Simulation summary

tetragonal Ta3Zn(001) surface [P4/nmm] was studied in r²SCAN (remark: on (001), O next to Zn, H to Ta and Zn), where its barrier to splitting gaseous H2O in r2SCAN equals 0.22 eV, its barrier to splitting adsorbed H2O in r2SCAN equals 0.74 eV and its transition-state energy for splitting H2O in r2SCAN equals 0.22 eV. cubic LiTaIrGa [F-43m] was studied in r²SCAN+rVV10, where its formation energy equals -0.6 eV per atom.